Simulation summary

Mg2TiO4 (C2/m) was studied in PET-OMAD-S (machine-learned potential), where its mean atomic volume equals 11.6 A^3/atom.

Within r2SCAN, Ca2Zn4AlGa3 (C222) is found to have a mean atomic volume of 18.8 A^3/atom.

CsNa2P (R-3m) was studied in PET-MAD-S 1.6 (machine-learned potential), where its formation energy equals -0.38 eV per atom.

Within r²SCAN+D3(BJ), Y2SeH4 (R-3m) (in the Y2SH4 lattice) (remark: without LO-TO splitting) is found to have a maximum zone-center phonon frequency (no LO-TO splitting) of 1288 cm^-1.

Within PET-OMat-S (machine-learned potential), HfTiNi2Si8 (P2/m) is found to have a formation energy of -0.34 eV per atom.

Ga2AlInAs3Sb (Cm) ((100) in-plane biaxial strain of -1%) was studied in HSEsol+SOC, where its calculated bandgap equals 0.98 eV.

ScY2AlN4 (P2/m) was studied in TPSSh, where its calculated bandgap equals 0.91 eV.

delafossite AgInO2 (R-3m) was studied in PET-OMAD-S+D3(BJ) (machine-learned potential), where its lattice thermal conductivity (κxx + κyy + κzz)/3 at 300 K equals 13.57 W m-1 K-1, its κ_lat ⊥ c at 300 K equals 11.95 W m-1 K-1, its κL,c(300 K) equals 16.82 W m-1 K-1 and its lattice thermal conductivity (κxx + κyy + κzz)/3 at 300 K with one isotope per element equals 13.63 W m-1 K-1.